1. L12 CuAu3, substitutional Ta on the Cu site (TaCu), 1 in 8: r2SCAN+SOC (remark: doubtful: it includes the strain energy of another functional's geometry) ΔE_sub 0.79 eV
2. InSbO3, substitutional Ge on the In site (GeIn) in a sheet, 1 in 6: DFT-r2SCAN ΔE_sub 2.34 eV
3. trigonal NbHfTe4 (P-3m1, #164), substitutional Bi on the Nb site (BiNb), 1 in 4: r2SCAN+D3(BJ) ΔE_sub 1.60 eV
4. tetragonal ZnCu2GeTe4 (I-4, #82), substitutional Fe on the Ge site (FeGe), 1 in 4: DFT-PBEsol ΔE_sub 0.79 eV
5. RhPd3Te6 (R3), Se substituting for Te (site 2 of 2), 1 in 18: DFT-HSE06 ΔE_sub 0.19 eV
6. tetragonal copper aluminum telluride (I-42d, #122), substitutional Na on the Al site (NaAl), 1 in 8: r2SCAN+rVV10 ΔE_sub 0.81 eV
7. Rh2O3(II)-type aluminium oxide, substitutional Zr on the Al site (ZrAl), 1 in 16: AM05 (remark: doubtful: it includes the strain energy of another functional's geometry) ΔE_sub 1.89 eV
8. tetragonal Y4CS3 (I4/mmm, #139), substitutional P on the S site (PS) (site 1 of 2), 1 in 12: r2SCAN-L (remark: doubtful: it includes the strain energy of another functional's geometry) ΔE_sub 0.90 eV
9. cubic Pt3Co (Pm-3m, #221), substitutional Mn on the Pt site (MnPt), 1 in 24: DFT-PBEsol ΔE_sub -0.44 eV
10. cubic tribarium silicate (P-43m, #215), substitutional Al on the Si site (AlSi), 1 in 4: OFR2 (remark: doubtful: it includes the strain energy of another functional's geometry) ΔE_sub 2.20 eV
11. hexagonal InTi4SiC2 (P-6m2, #187), substitutional B on the C site (BC), 1 in 8: DFT-HSE06 (remark: doubtful: it includes the strain energy of another functional's geometry) ΔE_sub 1.17 eV
12. orthorhombic PtY5Te4 (Fmmm, #69), substitutional Lu on the Y site (LuY) (next to 6 Te), 1 in 15: DFT-PBEsol ΔE_sub 0.49 eV
13. indium(III) arsenide, substitutional Au on the In site (AuIn), 1 in 16: DFT-PBEsol (remark: doubtful) ΔE_sub 1.21 eV
14. Zr3GeO8 (I-42m), Pt substituting for Zr (4-fold site), 1 in 12: DFT-r2SCAN ΔE_sub 10.73 eV
15. tetragonal CuYBC (P4/nmm, #129), substitutional Ni on the Cu site (NiCu), 1 in 8: DFT-r2SCAN ΔE_sub -0.50 eV
16. orthorhombic Si2GeSn (Fmm2, #42), substitutional In on the Si site (InSi), 1 in 16: MS1 (remark: doubtful: it includes the strain energy of another functional's geometry) ΔE_sub 0.53 eV
17. orthorhombic dimagnesium silicate (Cmc21, #36), substitutional Lu on the Mg site (LuMg) (4-fold site), 1 in 12: PET-MAD-S 1.6 (machine-learned potential) ΔE_sub -0.30 eV
18. MoN (P3m1), Ge substituting for Mo, 1 in 18: DFT-PBEsol ΔE_sub 2.34 eV
19. cubic calcium difluoride (Fm-3m, #225), substitutional Bi on the Ca site (BiCa), 1 in 8: DFT-PBEsol ΔE_sub 7.99 eV
20. monoclinic Mn2Cl2BrI (Cm, #8), substitutional Ag on the Mn site (AgMn) (next to 3 Br and 3 Cl), 1 in 8: r2SCAN+rVV10 ΔE_sub 2.88 eV
21. hexagonal MgCa5 (P-6m2, #187), substitutional Al on the Mg site (AlMg), 1 in 4: DFT (LDA) (remark: doubtful: it includes the strain energy of another functional's geometry) ΔE_sub -0.10 eV
22. triclinic Ag2RhSr5 (P-1, #2), substitutional Au on the Rh site (AuRh), 1 in 4: DFT-r2SCAN ΔE_sub -1.29 eV
23. tetragonal SnGe5Si2 (I-4, #82), substitutional Pb on the Sn site (PbSn), 1 in 5: PET-OMAD-S (machine-learned potential) ΔE_sub 0.61 eV
24. C40 chromium disilicide (P6222, #180), substitutional W on the Cr site (WCr), 1 in 9: DFT-PBEsol ΔE_sub 0.49 eV
25. indium(III) phosphide, substitutional Fe on the In site (FeIn), 1 in 16: r2SCAN+rVV10 ΔE_sub 1.35 eV
26. trigonal RhY6Te2 (P31m, #157), substitutional S on the Te site (STe), 1 in 6: DFT-PBEsol ΔE_sub -0.17 eV
27. orthorhombic Al6Ni2CoRu3 (Amm2, #38), substitutional Au on the Ru site (AuRu) (next to 8 Al, 2 Co, 1 Ni and 3 Ru), 1 in 6: MACE-MPA-0 (machine-learned potential) ΔE_sub 0.74 eV
28. Ca3Sc3ZnS8 (R-3m), N substituting for S (6-fold site), 1 in 16: DFT-HSE06 (remark: doubtful: it includes the strain energy of another functional's geometry) ΔE_sub 1.16 eV
29. tetragonal GaZnAg (I4mm, #107), substitutional Al on the Zn site (AlZn), 1 in 9: DFT-PBEsol (remark: doubtful) ΔE_sub 0.11 eV
30. PdNi2Si3 (P4mm), Sb substituting for Si (site 1 of 6), 1 in 24: r2SCAN+SOC (remark: doubtful: it includes the strain energy of another functional's geometry) ΔE_sub 2.00 eV
31. tetragonal Ga3Zn4Ca2Si (P-4m2, #115), substitutional Ag on the Zn site (AgZn) (site 3 of 3), 1 in 12: PET-OMat-S (machine-learned potential) ΔE_sub 0.14 eV
32. V2PdTe6, substitutional Ir on the vanadium site (Ir_V) in a sheet, 1 in 6: MACE-MPA-0 (machine-learned potential) ΔE_sub 0.31 eV